DFT results

Sr2Pd2Al (Fdd2, #43) was studied in r2SCAN, where its number of electrons in occupied 4d states per Pd atom equals 9.6, its band center ε_4d − E_F of occupied Pd states equals -3.08 eV, its number of electrons in occupied 3p states per Al atom equals 2.7 and its band center ε_3p − E_F of occupied Al states equals -2.04 eV.
EuCu2Si2 (I4/mmm, #139) was studied in r2SCAN, where its number of electrons in occupied 5d states per Eu atom equals 2.1, its band center ε_5d − E_F of occupied Eu states equals -3.37 eV, its number of electrons in occupied 4f states per Eu atom equals 6.7, its band center ε_4f − E_F of occupied Eu states equals -0.39 eV, its number of electrons in occupied 3d states per Cu atom equals 9.7 and its band center ε_3d − E_F of occupied Cu states equals -3.59 eV.
CaLaCu2Si2 (P-3m1, #164) was studied in r2SCAN, where its number of electrons in occupied 5d states per La atom equals 2.1, its band center ε_5d − E_F of occupied La states equals -2.34 eV, its number of electrons in occupied 4f states per La atom equals 0.2, its band center ε_4f − E_F of occupied La states equals -1.42 eV, its number of electrons in occupied 3d states per Cu atom equals 9.7 and its band center ε_3d − E_F of occupied Cu states equals -3.16 eV.
Within r2SCAN, NiPS (Pca21, #29) is found to have a number of electrons in occupied 3d states per Ni atom of 8.7, a band center ε_3d − E_F of occupied Ni states of -3.12 eV, a number of electrons in occupied 3p states per P atom of 3.4, a band center ε_3p − E_F of occupied P states of -4.72 eV, a number of electrons in occupied 3p states per S atom of 4.5 and a band center ε_3p − E_F of occupied S states of -5.00 eV.